Computed values

When La,Ti-codoped polar orthorhombic (Pca2_1) Hf0.5Zr0.5O2 with La on 6.25% and Ti on 3.12% of the cation sites and compensating vacancies on 1.56% of the O sites (stress-free, one quasi-random Zr15Hf14La2TiO63 cell, uniform polarization reversal through the tetragonal structure) is calculated with DFT-PBEsol (remark: not checked against measurements), the ferroelectric switching barrier is 30.7 meV per formula unit, the reaction energy of polarization switching, E_final − E_initial, without dopant rearrangement is 7.0 meV per formula unit and the spontaneous polarization Ps (half the switched charge along c) is 47.7 μC/cm2.
We ran r2SCAN+rVV10 on polar orthorhombic (Pca21) HfO2 with Lu on 6.25% of the cation sites and Nb on 6.25% of the cation sites (stress-free, one quasi-random Hf28Lu2Nb2O64 cell, uniform polarization reversal through the tetragonal structure) (remark: not checked against measurements) and found that its ferroelectric switching barrier is 72.1 meV per formula unit, its reaction energy of polarization switching, E_final − E_initial, without dopant rearrangement is -2.3 meV per formula unit and its spontaneous polarization Ps (half the switched charge along c) is 54.1 μC/cm2.
When Ca/O co-substituted wurtzite Al0.67Sc0.33N (2.08% of cation sites Ca, 2.08% of anion sites O) (stress-free, one quasi-random Al31Sc16CaN47O cell, lowest unconstrained path found for polarization reversal in 48 formula units) is calculated with DFT-PBEsol (remark: not checked against measurements), the ferroelectric switching barrier is 61.2 meV per formula unit.
We ran DFT-r2SCAN on Y-substituted polar orthorhombic ZrO2 with Y on 6.25% of cation sites and 1.56% of the O sites vacant to compensate it ((001) film at 0% biaxial strain, one quasi-random Zr30Y2O63 cell, lowest unconstrained path found for polarization reversal in 32 formula units) (remark: not checked against measurements) and found that its ferroelectric switching barrier is 28.1 meV per formula unit.
We ran DFT (LDA) on polar orthorhombic (Pca21) HfO2 with Be on 9.38% of the cation sites and compensating vacancies on 4.69% of the O sites (stress-free, one quasi-random Hf29Be3O61 cell, lowest unconstrained path found for polarization reversal in 32 formula units) (remark: not checked against measurements; the polar phase is strongly distorted; a more distorted form of the stress-free polar phase is lower) and found that its ferroelectric switching barrier is 40.6 meV per formula unit.
We ran HSE06 on r2SCAN+rVV10 geometries on Gd,Ce-codoped polar orthorhombic (Pca2_1) ZrO2 with Gd on 6.25% and Ce on 3.12% of the cation sites and compensating vacancies on 1.56% of the O sites (stress-free, one quasi-random Zr29Gd2CeO63 cell, lowest unconstrained path found for polarization reversal in 32 formula units) (remark: not checked against measurements) and found that its ferroelectric switching barrier is 25.2 meV per formula unit.
We ran DFT-PBEsol on wurtzite ZnO alloyed with Cd at 8.33% of the cation sites (stress-free, one quasi-random Zn44Cd4O48 cell, uniform polarization reversal through the layered hexagonal structure) (remark: not checked against measurements) and found that its ferroelectric switching barrier is 117.4 meV per formula unit, its reaction energy of polarization switching, E_final − E_initial, without dopant rearrangement is 0.0 meV per formula unit and its spontaneous polarization Ps (half the switched charge along c) is 83.6 μC/cm2.
We ran DFT-PBEsol on wurtzite Al0.67Sc0.33N alloyed with B at 4.17% of the cation sites (stress-free, one quasi-random Al30Sc16B2N48 cell, uniform polarization reversal through the layered hexagonal structure) (remark: not checked against measurements) and found that its ferroelectric switching barrier is 81.5 meV per formula unit and its reaction energy of polarization switching, E_final − E_initial, without dopant rearrangement is 2.3 meV per formula unit.
We ran DFT-r2SCAN on polar orthorhombic (Pca21) Hf0.5Zr0.5O2 with Dy on 6.25% of the cation sites and compensating vacancies on 1.56% of the O sites (stress-free, one quasi-random Hf15Zr15Dy2O63 cell, uniform polarization reversal through the tetragonal structure) (remark: not checked against measurements) and found that its ferroelectric switching barrier is 48.3 meV per formula unit, its reaction energy of polarization switching, E_final − E_initial, without dopant rearrangement is 17.6 meV per formula unit and its spontaneous polarization Ps (half the switched charge along c) is 47.2 μC/cm2.
When titanium-doped ZrO2 in the polar Pca2_1 phase, Ti on 6.25% of cation sites ((111) film at -2% biaxial strain, one quasi-random Zr30Ti2O64 cell, lowest unconstrained path found for polarization reversal in 32 formula units) is calculated with HSE06 on r2SCAN+rVV10 geometries (remark: not checked against measurements), the ferroelectric switching barrier is 10.3 meV per formula unit.
When Mg-substituted polar orthorhombic Hf0.5Zr0.5O2 with Mg on 3.12% of cation sites and 1.56% of the O sites vacant to compensate it ((001) film at 0% biaxial strain, one quasi-random Zr16Hf15MgO63 cell, uniform polarization reversal through the tetragonal structure) is calculated with HSE06 on r2SCAN+rVV10 geometries (remark: not checked against measurements), the ferroelectric switching barrier is 48.6 meV per formula unit.
We ran r2SCAN+rVV10 on wurtzite Al0.83Sc0.17N alloyed with Ga at 50% of the cation sites (stress-free, one quasi-random Ga24Al16Sc8N48 cell, uniform polarization reversal through the layered hexagonal structure) (remark: not checked against measurements) and found that its ferroelectric switching barrier is 285.2 meV per formula unit and its reaction energy of polarization switching, E_final − E_initial, without dopant rearrangement is 1.4 meV per formula unit.
We ran r2SCAN+rVV10 on Mg-substituted polar orthorhombic ZrO2 with Mg on 3.12% of cation sites and 1.56% of the O sites vacant to compensate it ((111) film at 0% biaxial strain, one quasi-random Zr31MgO63 cell, uniform polarization reversal with the polar and spacer layers swapping roles) (remark: not checked against measurements) and found that its ferroelectric switching barrier is 42.7 meV per formula unit, its reaction energy of polarization switching, E_final − E_initial, without dopant rearrangement is 19.3 meV per formula unit, its spontaneous polarization Ps (half the switched charge along c) is 50.0 μC/cm2 and its projection of the spontaneous electric polarisation onto the film normal is 29.2 μC/cm2.
We ran DFT-r2SCAN on polar orthorhombic (Pca21) Hf0.5Zr0.5O2 with Y on 6.25% of the cation sites and compensating vacancies on 1.56% of the O sites ((111) film at +1% biaxial strain, one quasi-random Hf15Zr15Y2O63 cell, uniform polarization reversal through the tetragonal structure) (remark: not checked against measurements) and found that its ferroelectric switching barrier is 43.4 meV per formula unit, its reaction energy of polarization switching, E_final − E_initial, without dopant rearrangement is 13.6 meV per formula unit and its spontaneous polarization Ps (half the switched charge along c) is 44.7 μC/cm2.
We ran DFT (LDA) on wurtzite AlN with Ca on 8.33% of the cation sites and Si on 8.33% of the cation sites ((0001) film at +1% biaxial strain, one quasi-random Al40Ca4Si4N48 cell, uniform polarization reversal through the layered hexagonal structure) (remark: not checked against measurements) and found that its ferroelectric switching barrier is 348.9 meV per formula unit, its reaction energy of polarization switching, E_final − E_initial, without dopant rearrangement is 2.3 meV per formula unit and its spontaneous polarization Ps (half the switched charge along c) is 128.8 μC/cm2.
When wurtzite Al0.75Sc0.25N alloyed with Y at 8.33% of the cation sites ((0001) film at +1% biaxial strain, one quasi-random Al32Sc12Y4N48 cell, uniform polarization reversal through the layered hexagonal structure) is calculated with HSE06 on r2SCAN+rVV10 geometries (remark: not checked against measurements), the ferroelectric switching barrier is 210.6 meV per formula unit.
When wurtzite GaN with Y on 8.33% of the cation sites ((0001) film at +2% biaxial strain, one quasi-random Ga44Y4N48 cell, uniform polarization reversal through the layered hexagonal structure) is calculated with r2SCAN+rVV10 (remark: not checked against measurements), the ferroelectric switching barrier is 416.5 meV per formula unit and the reaction energy of polarization switching, E_final − E_initial, without dopant rearrangement is 0.3 meV per formula unit.
When wurtzite Al0.75Sc0.25N with Y on 16.7% of the cation sites ((0001) film at +2% biaxial strain, one quasi-random Al28Sc12Y8N48 cell, lowest unconstrained path found for polarization reversal in 48 formula units) is calculated with HSE06 on r2SCAN+rVV10 geometries (remark: not checked against measurements), the ferroelectric switching barrier is 35.1 meV per formula unit.
We ran r2SCAN+rVV10 on titanium-doped Hf0.5Zr0.5O2 in the polar Pca2_1 phase, Ti on 6.25% of cation sites ((001) film at 0% biaxial strain, one quasi-random Hf15Zr15Ti2O64 cell, uniform polarization reversal with oxygen crossing the cation planes, through Pbcm) (remark: not checked against measurements) and found that its ferroelectric switching barrier is 138.0 meV per formula unit, its reaction energy of polarization switching, E_final − E_initial, without dopant rearrangement is 0.4 meV per formula unit and its spontaneous polarization Ps (half the switched charge along c) is 68.4 μC/cm2.
When cerium-doped HfO2 in the polar Pca2_1 phase, Ce on 6.25% of cation sites ((111) film at +2% biaxial strain, one quasi-random Hf30Ce2O64 cell, uniform polarization reversal through the tetragonal structure) is calculated with DFT-r2SCAN (remark: not checked against measurements), the ferroelectric switching barrier is 50.2 meV per formula unit, the reaction energy of polarization switching, E_final − E_initial, without dopant rearrangement is -2.5 meV per formula unit and the spontaneous polarization Ps (half the switched charge along c) is 43.7 μC/cm2.
We ran r2SCAN+rVV10 on polar orthorhombic (Pca21) HfO2 with Mg on 3.12% of the cation sites and compensating vacancies on 1.56% of the O sites ((001) film at 0% biaxial strain, one quasi-random Hf31MgO63 cell, uniform polarization reversal with oxygen crossing the cation planes, through Pbcm) (remark: not checked against measurements) and found that its ferroelectric switching barrier is 162.1 meV per formula unit, its reaction energy of polarization switching, E_final − E_initial, without dopant rearrangement is 0.0 meV per formula unit and its spontaneous polarization Ps (half the switched charge along c) is 66.8 μC/cm2.
When cerium-doped Hf0.5Zr0.5O2 in the polar Pca2_1 phase, Ce on 9.38% of cation sites (stress-free, one quasi-random Zr15Hf14Ce3O64 cell, uniform polarization reversal with oxygen crossing the cation planes, through Pbcm) is calculated with HSE06 on r2SCAN+rVV10 geometries (remark: not checked against measurements), the ferroelectric switching barrier is 176.9 meV per formula unit.
We ran DFT-PBEsol on wurtzite Al0.75Sc0.25N with O on 6.25% of the anion sites and compensating vacancies on 2.08% of the cation sites (stress-free, one quasi-random Al35Sc12N45O3 cell, uniform polarization reversal through the layered hexagonal structure) (remark: not checked against measurements) and found that its ferroelectric switching barrier is 92.5 meV per formula unit and its reaction energy of polarization switching, E_final − E_initial, without dopant rearrangement is 9.2 meV per formula unit.
When polar orthorhombic (Pca21) Hf0.5Zr0.5O2 with Ce on 6.25% of the cation sites ((111) film at +1% biaxial strain, one quasi-random Hf15Zr15Ce2O64 cell, uniform polarization reversal through the tetragonal structure) is calculated with DFT-r2SCAN (remark: not checked against measurements), the ferroelectric switching barrier is 46.2 meV per formula unit, the reaction energy of polarization switching, E_final − E_initial, without dopant rearrangement is -0.5 meV per formula unit and the spontaneous polarization Ps (half the switched charge along c) is 46.8 μC/cm2.